Q: What does LDA give for La/H co-substituted tetragonal Hf0.5Zr0.5O2 of space group P42/nmc, with La on 3.12% of cation sites and H on 1.56% of anion sites (stress-free, one quasi-random Zr16Hf15LaO63H cell) (remark: not checked against measurements)?
A: The one third of the trace of the optical dielectric tensor is 5.41.

Task: estimate the ωB97M-V with measured sublimation enthalpies and rev-vdW-DF2's formation energy of the solid result for the reaction Ni(iPr-dad)2(g) + 2 SiH2I2(g) → NiSi2(s) + 2 iPr-dad(g) + 2 H2(g) + 2 I2(g) (iPr-dad: 1,4-diisopropyl-1,4-diazabutadiene) (remark: this method missed its lab check).
Answer: enthalpy of reaction at 298 K 1.71 eV

Task: estimate the r2SCAN result for an In atom (bonded to 4 O and 1 H; to 4 O without the defect; 2.24 Å from the defect) at interstitial H (charge -1; as H on metal; nearest metals Zn at 1.7 Å, In at 2.1 Å, In at 2.2 Å, In at 3.0 Å and In at 3.0 Å) in In-Zn-O in the amorphous phase (In:Zn at. ratio 2:1) (remark: such values missed their lab check, which had only other elements; a learned potential made the glass; usually not the lowest form at this charge).
Answer: ¹¹⁵In NMR quadrupolar coupling parameter C_Q 162 MHz and quadrupole asymmetry parameter η 0.82

Q: What does HSE06 give for an Ag dopant on a Si site (AgSi) in quartz (SiO2) (No. 154) (net spin 1 μB at charge -2 and 0 μB at charge -3, in a metastable form at charge -3) (remark: an unsure charge correction; the carrier changes its orbital on the way; one vibration describes it poorly; such barriers missed their lab check, and real ones can be far lower)?
A: The classical electron capture barrier at charge -2 from the configuration coordinate diagram is 0.01 eV and the Marcus-theory energy barrier to electron capture, initial charge -2 is 0.00 eV.

Task: estimate the DD-RSH-CAM result for Br on N's site in wurtzite InN (P63mc) (remark: a further charge may be stable; this method missed its lab check).
Answer: maximum stable charge state, q_max 2 e and lowest stable charge state 0.00 e

Q: What does HSE06//r2SCAN+rVV10 give for the removal of one surface atom as SiI4(g) on Si(100) slab with I surface coverage of 5.1 atoms per square nanometre, built from the bare p(2×2) surface with buckled dimers (1.18 nm² cell) (remark: not checked against measurements; an upper bound)?
A: The lowest removal energy found among the sites, with any ligands supplied by the surface is 5.78 eV.

Task: estimate the r2SCAN+rVV10 result for a surface Hf atom (bonded to 6 O, and to O of the adsorbate; 1.9 Å below the adsorbate-free surface's top heavy atom; one of 2 alike) beside the adsorbed product of the step Cr(CO)6 → Cr(CO)5* + CO on (-111)-oriented monoclinic HfO2 after surface hydroxylation (2.3 × 10¹⁴ terminal and 2.3 × 10¹⁴ bridging OH groups/cm²) (coverage 0.76 per nm²) (remark: the product may have lower forms).
Answer: smallest bond length d(Hf–O) 2.00 angstrom, max. Hf-O bond distance 2.25 angstrom and surface–adsorbate Hf–O bond length 2.52 angstrom

Q: What does HSE06 give for a •N≡Ga3 dangling bond with an added F, near the interface of SiO2 on polar-face GaN (1.1 Å into the GaN from interface 2, the N face, (000-1), of GaN against SiO2) (remark: one site in one model; the site was built around H, so may be tight; a lower structure may be missing; the passivant doesn't stay bonded at the defect; the defect moves or rebonds away from this site; not checked against measurements)?
A: The binding energy Eb referenced to an isolated F atom, positive for a bound state, with the defect charge unchanged at -1 is 1.97 eV, the Eb vs. free F atom (EF = Ev + Eg/2 in GaN, > 0 if bound) is 1.76 eV and the Eb vs. free F atom (EF = Ec of GaN, > 0 if bound) is 2.91 eV.

Q: What does HSE06 on r2SCAN+rVV10 geometries give for wurtzite GaN co-doped with Mg (25% of cation sites) and Ge (25% of cation sites) (stress-free, one quasi-random Ga24Mg12Ge12N48 cell) (remark: this method missed its lab check)?
A: The computed electronic band gap (counting any defect levels) is 2.45 eV.

Q: What does ωB97M-V/SMD//B3LYP-D4 give for low-k OSG Si-O scission by HF with HCl (aqueous, cluster model Si(CH3)(OH)2-OSi(OH)3) (3 further explicit waters, etchant at 1 mol/L, its parts already together, associative path) (remark: this method missed its lab check)?
A: The ΔEel(separated reactants → reactant complex) is -71.5 kJ/mol, the ΔEel(separated reactants → TS1, Si–F formation + 2 H transfers) is -32.1 kJ/mol, the electronic energy of adduct IM1 with respect to the separated reactants is -52.0 kJ/mol, the electronic energy ΔE of the second TS (transfer of H) measured from the separated reactants is -31.6 kJ/mol, the electronic energy of the second reaction intermediate (adduct) measured from the reactants at infinite separation is -41.2 kJ/mol and the third-transition-state electronic energy ΔE measured from the isolated reactants (Si–O bond scission accompanied by H transfer) is -34.3 kJ/mol.

Q: What does r2SCAN+rVV10//rev-vdW-DF2 give for MoO dissociation (MoO* → Mo* + O*) on Mo3Si(110), Si terminated, at an Si precoverage of 14.8 per nm² (1.35 nm² cell) (remark: the same calculation in rev-vdW-DF2 missed its lab check on clean surfaces' barriers; the surface itself rearranges; the layer has a lower arrangement that the search missed; the barrier may be too high, as the path starts above the reactants' lowest state; the saddle has no imaginary mode on a rigid slab; a lower path, on which other bonds change too, may exist)?
A: The ETS − E(separately adsorbed products) is 1.47 eV.

Q: What does rev-vdW-DF2//r2SCAN+rVV10 give for hydroxylated monoclinic ZrO2(001), with 7.5 bridging OH per nm², after replacing 7.5 OH per nm² by Br (1.07 nm² cell)?
A: The E_vac(modified) − E_vac(unmodified), each relative to the potential deep in the slab is 0.88 eV.

Q: What does HSE06 give for interstitial H near the interface of Al2O3 on In-terminated InP(001) (0.5 Å into the amorphous Al2O3 from interface 2, the lower cation-terminated (001) face of InP against Al2O3, bonded to 1 O at charge +1) (remark: one site in one model; shallow levels aren't counted; includes a wider rearrangement of the stack)?
A: The lowest-energy charge state over the entire InP bandgap is 1 e.

Q: What does rev-vdW-DF2 give for the reaction Ru(CH2CHCHCH2)(PhEt)* → Ru(CH2CHCHCH)(PhEt)* + H* on Ru(0001) precovered with 7.5 CO per nm² (1.59 nm² cell, PhEt: ethylbenzene) (remark: this method missed its lab check on clean surfaces' barriers; an adsorbate's ring lies on the surface, and has nearly left its metal; an adsorbed state may be short-lived)?
A: The activation energy from the adsorbed reactant is 0.49 eV.

Q: What does ωB97M-V/SMD//B3LYP-D4 give for the aqueous cleavage of the In-O bond of [In(OH)3-OSi(OH)3]⁻ (a cluster model of a silicate of In) by HF2⁻ (3 further explicit waters, etchant at 1 mol/L, an alternative to the lowest path found, a path on which the metal first binds the new group) (remark: this method missed its lab check; continuum solvation is poor at so high a charge; the metal has fewer neighbors than in many solids, so may react far more easily than its film; the metal may hold too few waters; ωB97M-V's barriers on metals are below measured ones; forms with a further bridge, which can be much lower, were left out)?
A: The Δ‡G at 25 °C (greatest increase from the reactants or any preceding local minimum) is 26.5 kJ/mol.

Q: What does r2SCAN+rVV10//rev-vdW-DF2 give for the elementary step SiH3F* → SiH3* + F* on the Si-terminated (210) surface of HfSi (cell with b < c < a) (remark: not checked against measurements)?
A: The reaction energy with each species adsorbed separately is -0.24 eV.

Q: What does HSE06 ΔSCF on r2SCAN+rVV10 geometries give for an O atom (in C5CrO5; bonded to C; 5.1 Å above the adsorbate-free surface's top heavy atom) of the adsorbed product of the step Cr(CO)6 → Cr(CO)5* + CO on β-Si3N4(0001) surface with 6.0 NH2 and 6.0 NH groups per nm² (coverage 0.67 per nm²) (remark: not checked against measurements; the product may have lower forms)?
A: The O 1s BE shift (reference: O attached to C in Cr(CO)6 vapor) is -3.09 eV.

Task: estimate the optB88-vdW//rev-vdW-DF2 result for RuF5* → RuF4* + F* on Ru/Si-terminated CsCl-type RuSi(110) with 14.4 Si/nm² preadsorbed (0.97 nm² cell) (remark: the same calculation in rev-vdW-DF2 missed its lab check on clean surfaces' barriers; an adsorbed state may be short-lived; it may split as it lands; no saddle was found on the path; further bonds break past the saddle).
Answer: activation energy along the proposed path, from the adsorbed reactant 0.00 eV

Q: What does PBEsol on HSE06 geometries give for an Ir dopant on an Al site (IrAl) in sapphire (Al2O3) (charge +1, spin 1/2, about C3 symmetry)?
A: The spin population summed over all Al atoms is 0.02 electrons, the spin population summed over all Ir atoms is 0.62 electrons and the spin population summed over all O atoms is 0.36 electrons.

Task: estimate the PBE0-D3(BJ)//ωB97X-D3(BJ) result for the reactant complex (RC) of the oxidative addition Ru(CH2CHCH2)2(g) + CH4(g) → RuH(CH2CHCH2)2(CH3)(g) (singlet) (remark: not checked against measurements).
Answer: H(298 K) − ΣH(free reactants, 298 K) -31.5 kJ/mol

Task: estimate the binary-encounter-Bethe (BEB) theory on G0W0 levels//ωB97X-D3(BJ) result for gaseous AlCl3(OH2) (name: aquatrichloroaluminium) (remark: not checked against measurements).
Answer: electron energy at which the ionization cross section peaks 69 eV

Q: What does PBEsol give for Mn diffusion along the Σ7 (321)[-111] symmetric tilt grain boundary in fcc Cu (remark: the same calculation in r2SCAN missed its lab check)?
A: The ΔE for moving the solute from its most stable bulk Cu site to the segregation site (negative = downhill) is -0.24 eV.

Task: estimate the HSE06 result for interstitial Ag (Ag_i) in rhombohedral LaAlO3 (No. 167) (with the pure elements as reservoirs) (remark: a lower state may be missing; not checked against measurements).
Answer: formation energy ΔEf with the Fermi level at the center of the bandgap 8.11 eV, q minimizing the formation energy E_f(q) at EF = Eg/2 above the VBM 1 e, defect formation energy ΔHD,q (q = +3, EF = EV) 2.82 eV, defect formation energy ΔHD,q (q = +2, EF = EV) 3.79 eV and defect formation energy ΔHD,q (q = +1, EF = EV) 5.37 eV

Task: estimate the HSE06 result for a Hf–Ti defect pair (HfAl–TiAl) in wurtzite AlN (No. 186) (charge 0, spin 1, about C1 symmetry, nucleus: Ti with 4 N at 1.99 to 2.11 Å, part of the defect and with the most spin).
Answer: atomic spin population (Voronoi partitioning) 1.262 electrons, s-orbital spin population in the atom's PAW sphere 0.013 electrons, site-projected net spin of p character (PAW sphere) 0.030 electrons and d-projected spin magnetization within the atom's PAW sphere 1.069 electrons

Task: estimate the r2SCAN+rVV10 result for the reaction HF(g) → F(surface) + 1/2 H2(g) on initially bare 4H-SiC(11-20), after adsorbing 1.9 F per nm² (1.07 nm² cell) (remark: this method missed its lab check on metals).
Answer: coverage-averaged reaction energy, 0 → this coverage -1.97 eV

Q: What does RPBE give for Mg solute at the Ir(111)∥bcc-Ta(110) CSL interface (one solute atom per 0.77 nm², matched at 6:5 surface cells, rotated by 19.5°, Ta strained by 0.8% and -1.3%) (remark: the same calculation in r2SCAN missed its lab check; an idealized interface, with no sites tried inside the Ta; the conductor would break within itself first)?
A: The Rice-Wang embrittlement energy per solute atom, signed negative for embrittlers and positive for cohesion enhancers, solute ending up on the Ir fracture surface is -0.60 eV.

Task: estimate the HISS result for interstitial N (N_i) in HfZrO4 (No. 7) (net spin 0 μB at charge +1 and 1 μB at charge 0) (remark: a lower electronic state was found; the host also self-traps holes; such values missed their lab check).
Answer: Eem^vert (h⁺ capture, initial q = 0) 0.75 eV

Task: estimate the ωB97M-V//r2SCAN+rVV10 result for the reaction Mg(SCH3)2* + 2 H* (on O) → Mg vacancy holding 2 H + Mg(SCH3)2(g) at a top Mg atom (originally bonded to 5 O) on MgO(100) at zero adsorbate coverage (1.41 nm² cell) (remark: not checked against measurements; a state may be metastable).
Answer: ΔE_des of the etch product 3.53 eV

Q: What does harmonic transition-state theory on optB88-vdW//rev-vdW-DF2 give for the reaction Al(C2H5)(hfac)* → Al(C2H5)* + hfac* on Al/Cu-terminated η2-CuAl(001) (axes b < c < a) (hfac: hexafluoroacetylacetonate) (remark: the same calculation in rev-vdW-DF2 missed its lab check on barriers; only an estimate, as no saddle converged; further bonds break past the saddle)?
A: The base-10 logarithm of the forward reaction rate constant in s⁻¹ at 200 °C is -3.9, the base-10 logarithm of the forward reaction rate constant in s⁻¹ at 300 °C is -0.7, the base-10 logarithm of the forward reaction rate constant in s⁻¹ at 400 °C is 1.5 and the common logarithm of the rate constant of the back reaction in s⁻¹ per site, at 300 °C and unit coverages is 8.1.

Task: estimate the r2SCAN+rVV10 result for (Sc,Mo)-codoped HfO2 in the non-polar Pbcn phase, with Sc on 6.25% and Mo on 3.12% of cation sites (stress-free, one quasi-random Hf29Sc2MoO64 cell).
Answer: cell volume normalised by the number of cation sites 36.29 Å^3

Task: estimate the r2SCAN result for rutile GeO2 (P42/mnm) with F on 2.08% of the O sites (1.5×10²¹ cm⁻³) (periodic array of neutral dopants, at the undoped r2SCAN lattice, no spin-orbit coupling) (remark: not checked against measurements).
Answer: Fermi level position above the conduction band edge of the undoped host in the rigid-band approximation (RBA) at the same electron count 1.286 eV and electronic density of states at EF from the undoped band structure, rigidly filled with the same number of conduction electrons 2.3e+21 per eV per cm³

Q: What does r2SCAN give for a non-defective Al-O bond near the Al2O3-on-In0.5Ga0.5As(001) interface (As-terminated) (1.0 Å into the amorphous Al2O3 from interface 1, the upper As-terminated (001) face of In0.5Ga0.5As against Al2O3, total charge 0, reaction: Al-O + HCl → Al-Cl + H-O) (remark: one path at one site in one model; the bonds that change differ from those named; an end point may not be fully relaxed; more than one step, with one saddle converged; the path dips below its start; not checked against measurements)?
A: The forward barrier height is 1.24 eV.